Simulation summary

1. LaMg2N4Ta (Pmn2_1, No. 31): r2SCAN electron density of states mass 0.58 m_e, effective density of conduction states at 300 K 1.1e+19 per cm³, distance to the next conduction band 0.42 eV, hole mass 1.8 m_e, hole density of states mass 3.2 m_e, effective density of valence states at 300 K 1.4e+20 per cm³